At the HSE06 level, a C interstitial complexed with substitutional Ga on the Si site in 4H-SiC in P6_3mc, No. 186 (lowest-energy structure taken separately for each charge) (remark: not checked against measurements) shows a ΔEf (q = 0) at a hydrostatic volume change ΔV/V0 = -1.5% of 327 meV, a ΔEf (q = 0) at a hydrostatic volume change ΔV/V0 = +1.5% of -319 meV, a ΔE_form (-2% biaxial strain, (001) plane, q = 0) of 908 meV, a ΔE_form (+2% biaxial strain, (001) plane, q = 0) of -893 meV, a change in defect formation energy at -1% strain under uniaxial stress along [100] for charge state 0, most favorable orientation of 112 meV and a change in defect formation energy at +1% strain under uniaxial stress along [100] for charge state 0, most favorable orientation of -301 meV.